* Pt5W [P-62m, hexagonal], at 1.5 GPa: EAM (force field) average volume per atom 15.6 Å³/atom
* Au7Ga [Fm-3m]: r²SCAN+SOC enthalpy of formation -0.02 eV per atom
* La4SeO [Cm, monoclinic]: DFT-LDA (remark: doubtful: it includes the strain energy of another functional's geometry) La2O–La2Se mixing energy (P63mc endmembers as reference) 55.67 meV per atom
* RbKCd2Cl4Br2 [I4/mmm]: MS2 me* 0.24 m0